Calculations on Cl on C's site next to N on C's site in 4H-SiC [P63mc] (4H polytype, charge -1, spin 1/2, on the hexagonal site of C and the hexagonal site of C, about C1 symmetry, nucleus: Si with 4 C at 1.88 to 1.90 Å, 2.68 Å from the atom with the most spin) with r2SCAN on HSE06 geometries (remark: the isotropic part lacks core polarization) yield an isotropic ²⁹Si hyperfine coupling a of -16.0 MHz and an axial ²⁹Si hyperfine coupling b (A∥ = a + 2b) of -1.36 MHz.